{"formula": "a-HfO2/a-Al2O3 interface with a nearby oxygen vacancy", "case": "4.1 Å from interface 1 in a-HfO2, coordinated by 3 Hf", "xc": "HSE06", "remark": "one site in one model; this method missed its lab check", "+1/0 CTL referenced to the VBM of amorphous HfO2 [eV]": 3.51, "Ec − E(+1/0), amorphous HfO2 [eV]": 2.04, "+1/0 CTL referenced to the VBM of amorphous Al2O3 [eV]": 3.68, "Ec − E(+1/0), amorphous Al2O3 [eV]": 1.75}
{"formula": "interstitial oxygen near the interface between amorphous HfO2 and the underlying amorphous SiO2", "case": "site in a-HfO2 at 6.0 Å from interface no. 1, bound to 2 O in the +2 state and to 3 Hf in the -2 state", "xc": "TASK", "remark": "one site in one model; includes a wider rearrangement of the stack; the defect moves or rebonds away from this site; not converged with the cell's size; its depth differs with its charge; the same calculation in HSE06 missed its lab check", "0/-2 CTL referenced to the VBM of amorphous HfO2 [eV]": 0.76}